KLiAgVO4 (I-4) by DFT (r2SCAN) → conduction-band effective mass 2.42 mₑ
KU2Se6 (Immm) by DFT (r2SCAN) → density of states within about 0.4 eV of the Fermi energy 0.399 states/eV per atom, spin polarization near the Fermi level 77.00 %, largest atomic spin magnetic moment 2.020 μ_B
zirconium dioxide (ZrO2) (Pca2_1), Ba_Zr defect, 1 in every 16 substituted by hybrid DFT (HSE06) (remark: doubtful: two programs disagree under PBEsol) → substitutional energy 7.92 eV
CsCu4S3 (P4/mmm), neutral O_i defect, pure-element reservoirs, 32-atom supercell by DFT (r2SCAN) → defect formation energy -0.91 eV
Mg4SnSiO8 (P3m1), neutral V_O defect (site 3 of 4), pure-element reservoirs, 42-atom supercell by DFT (PBEsol) → defect formation energy 6.12 eV
HgSnS (P3m1), (11-20) surface, 7.9 Å film by hybrid DFT (HSE06) → conduction band minimum below the vacuum level 3.46 eV
InBi3SSeTe4 (Cm) by rVV10 → formation energy referenced to the Cm phases of In4SSeTe4 and Bi4SSeTe4 12.23 meV per atom
Ti5P3 (P63/mcm), neutral Ti vacancy (8-fold site), 32-atom cell, P-rich by r2SCAN+D3(BJ)-ATM → defect formation energy -0.28 eV
Ge6SiC (P1), neutral Ge vacancy (site 6 of 6), 32-atom cell by hybrid DFT (HSE06) → density of states within about 0.4 eV of the Fermi energy 0.177 states/eV per atom
α-nickel molybdate, Sb_Ni defect (site 2 of 2), 1 in every 4 substituted by DFT (r2SCAN) → unit-cell edge length a 9.653 Å, cell parameter along the b axis 9.156 Å, cell parameter along the c axis 7.825 Å, avg. dopant–NN distance (6 neighbors) 2.165 Å, ΔV_atom/V_atom 5.696 %
Ga2Al3Sb5 (I-4m2), (1 0 0)-oriented surface, film thickness 8.7 Å by hybrid DFT (HSE06) → calculated direct gap E_g,dir 1.391 eV
Ca6RhPt (P-31c), neutral V_Pt defect, 32-atom host supercell by HSE03 → density of states within about 0.4 eV of the Fermi energy 0.530 states/eV per atom
Mg3AgCu2 (P4/mmm), neutral Cu vacancy, 24-atom cell, from the pure elements by r2SCAN+SOC (remark: doubtful: it includes the strain energy of another functional's geometry) → defect formation energy 0.54 eV
HfZrCN (I-4m2), (1 0 0)-oriented surface, film thickness 11.5 Å by DFT-LDA → calculated band gap E_g 0.00 eV
ScPdNi4 (F-43m) by hybrid DFT (HSE06) (remark: doubtful: it includes the strain energy of another functional's geometry) → E_f -0.32 eV atom⁻¹
K2Zn3O4 (C2/c), F_O defect (site 1 of 2), 1 in every 16 substituted by DFT-LDA (remark: doubtful: it includes the strain energy of another functional's geometry) → substitutional energy 0.36 eV